DFT results

crystal & space group & functional & result \\
\hline
AuSc$_2$YN & No. 123 & r²SCAN & electrons per atom (filled shells, Y 4d) 2.1; band centre from the Fermi level (filled shells, Y 4d) -2.42 eV; electrons per atom (filled shells, Sc 3d) 1.7; band centre from the Fermi level (filled shells, Sc 3d) -2.15 eV; electrons per atom (filled shells, Au 5d) 9.5; band centre from the Fermi level (filled shells, Au 5d) -4.66 eV \\
marcasite-type MnSb$_2$ & No. 58 & r²SCAN & resistivity times mean free path along worst axis 45.0 ×10⁻¹⁶ Ω m² \\